Simulation summary

Compound, Symmetry, Case, experimental value, Theory, Remark, Result
C38H52N2Se2, P-1, -, -, r²SCAN+D4, -, computed bandgap energy 1.85 eV
GaAlBAs2P, P1, P1 order with 56% unlike pairs, -, DFT (PBEsol), doubtful: it relaxed to a cell whose proportions differ from the given one's by over 8%, hole effective mass mh* harmonically averaged over directions 0.225 m0; energy difference ΔE with respect to the C2 ordered configuration -0.231 meV atom⁻¹
O6RuSr3, C2/m, -1% [100] uniaxial strain, -, HSE06 hybrid DFT, -, net magnetic moment μ 0.20 μB per atom
CSc2SiY, P4/mmm, -, -, r2SCAN meta-GGA, -, bulk modulus B0 104 GPa
AlB3N3P, P-6m2, -, -, r²SCAN-L, -, energy at which optical absorption first reaches 10 per micrometre 2.327 eV; 589 nm reflectivity 25.98 %; real part of the complex refractive index at 589 nm 3.067; extinction coefficient k at 589 nm 0.186; real part of the complex refractive index at 193 nm 2.109; extinction coefficient k at 193 nm 1.561
Al2CoO8S, Cmmm, -, -, PBEsol+SOC, -, net magnetic moment μ 0.08 μB per atom
Co5FeGa2, I4/mmm, +2% [100] uniaxial strain, -, DFT-LDA, -, D(E) averaged from about 0.2 eV below to about 0.2 eV above EF 1.066 states/eV per atom; degree of spin polarisation around EF -60.01 %; maximum spin magnetic moment on a single atom 2.642 Bohr magnetons
Cl2FGe, I4/mmm, -, -, GW (G0W0@HSE06), -, computed bandgap energy 3.20 eV
CrRuTa2, Fm-3m, -, -, r²SCAN+SOC, -, D(E) averaged from about 0.2 eV below to about 0.2 eV above EF 0.233 states/eV per atom
Bi2O5S, P1, pressure: 7.5 GPa, -, SevenNet-l3i5 (machine-learned potential), -, mean atomic volume 12.5 Å3/atom
AsBaMn, P4/nmm, pressure: 4.5 GPa, -, HSEsol, doubtful: it relaxed to a cell whose proportions differ from the given one's by over 8%, D(E) averaged from about 0.2 eV below to about 0.2 eV above EF 0.390 states/eV per atom; degree of spin polarisation around EF -82.83 %; C11 105.6 GPa; C12 23.86 GPa; C13 32.31 GPa; C33 83.00 GPa
F4Si, C2/c, +1% isotropic strain within the (001) plane, -, HSE06+BSE, -, EB of the lowest-lying direct exciton 3.327 eV; energy of the lowest optically active exciton 8.040 eV; refractive index at 589 nm including excitonic effects 1.354
FePd5, P4/mmm, -, -, HSE06 hybrid DFT, -, net magnetic moment μ 0.84 μB per atom
Cu3MgS3Te, P3m1, -, -, PET-OMat-S (machine-learned potential), -, formation enthalpy -0.41 eV atom⁻¹
rock-salt TiC, Fm-3m, -, "shear modulus 192.9 GPa (isotropic average), Young's modulus 460 GPa (293 K), C11 500 GPa (NaCl structure), C12 113 GPa (cubic, single crystal, 298 K), C44 175 GPa (NaCl structure)", r2SCAN meta-GGA, -, D(E) averaged from about 0.2 eV below to about 0.2 eV above EF 0.127 states/eV per atom; isotropic shear modulus μ (Hill approximation) 193.7 GPa; Young's modulus (Voigt–Reuss–Hill average) 466.3 GPa; C11 529.9 GPa; C12 128.1 GPa; C44 189.1 GPa
TbPtC2, Amm2, +2% uniaxial strain along [100], -, DFT (PBEsol), -, unit cell dimension a 3.665 Å; cell length b 4.672 Å; c-axis lattice parameter 6.433 Å; ρ 11.40 g/cm^3; mean NN distance 1.887 Å; minimum first-shell distance around C 1.371 Å